Boltzmann equation in r²SCAN+rVV10 predicts that chalcopyrite CdSnP2 (I-42d) has a relative coherence contribution to the lattice thermal conductivity at 300 K (BTE, r2SCAN) of 0.61 %, an anisotropy factor κ_lat(max)/κ_lat(min) at T = 300 K from the BTE with the r2SCAN meta-GGA of 1.02, a smallest eigenvalue of the κL tensor at 300 K (r2SCAN-BTE) of 16.57 W/(m K), an average phonon linewidth-to-frequency ratio at 300 K from the Boltzmann transport equation with r2SCAN of 0.48 % and a mean phonon thermal conductivity κph at 300 K calculated using r2SCAN with van der Waals corrections of 16.7 W/(m K). In the lab, it shows a thermal conductivity of 14 W/(m K) (chalcopyrite, 300 K).
r2SCAN gives Cu₇Ag (#123) (spin-orbit: if heavy) an ω_log (r2SCAN, with any SOC correction) of 15.9 meV and a λ × mean-squared phonon energy of 51 meV².
r²SCAN's bands fitted to HSE06's (with spin-orbit coupling) predicts that wurtzite CdS has an Eg of the adopted band structure in HSE06 with spin-orbit interaction of 2.21 eV.
r²SCAN+rVV10 gives TaNbB (#63) a ΔEf of -0.59 eV/atom.
r²SCAN+U predicts that Y₃CoO₆ (#36) has a compression modulus of 142 GPa.
Boltzmann equation in r²SCAN predicts that Cu2AlBSe4 (I-4) has a relative coherence contribution to the lattice thermal conductivity at 300 K (BTE, r2SCAN) of 2.58 %, an anisotropy factor κ_lat(max)/κ_lat(min) at T = 300 K from the BTE with the r2SCAN meta-GGA of 1.10, a smallest eigenvalue of the κL tensor at 300 K (r2SCAN-BTE) of 4.87 W/(m K), an average phonon linewidth-to-frequency ratio at 300 K from the Boltzmann transport equation with r2SCAN of 1.96 % and a r2SCAN direction-averaged lattice thermal conductivity κL at 300 K of 5.04 W/(m K).
r2SCAN predicts that the (110) MoSi2-type Zr₂Cu surface has a surface energy γ of 1.86 J m-2.
Boltzmann equation in r²SCAN+U gives Ba2MnO3 (C2/c) a κC/(κP + κC) at T = 300 K (r2SCAN+U phonon BTE) of 19.14 % and an average phonon linewidth-to-frequency ratio at 300 K from the Boltzmann transport equation with r2SCAN+U of 3.91 %.
a photodiode's simulation (drift-diffusion, with HSE06's gap and AMSET on r²SCAN's bands) gives orthorhombic perovskite NaSbO₃ a photodiode cut-off frequency of 8.70 GHz, a bandwidth-efficiency product of 8.70 GHz, a photodiode saturation current density of 858.8 A/cm² and a QE (λ = 193 nm) of 100 %.
r²SCAN+rVV10 gives BiGaTe (#62) a compression modulus of 29 GPa.
r²SCAN with the coupling to phonons predicts that Hf2Ge (I4/mcm) has a r2SCAN Sommerfeld coefficient of 3.92 mJ/(mol K²).
rev-vdW-DF2 predicts that Ba₃Cu₃Si₂ (#166) has a volume of 24.3 Å³ per atom.
r2SCAN gives Pr₂MgNi₂ (#127) a ΔEf of -0.23 eV/atom.
HSE06 predicts that AlNbO₄ (#65) has a volume of 10.2 Å³ per atom.
r2SCAN predicts that MgZn₂Te₃ (#9) has a phonon thermal conductivity κph in the direction where it is highest, from the Boltzmann equation with r2SCAN at 300 K of 12.77 W/(m K).
r2SCAN gives BaNb₂O₆ (#20) a ΔEf of -3.11 eV/atom.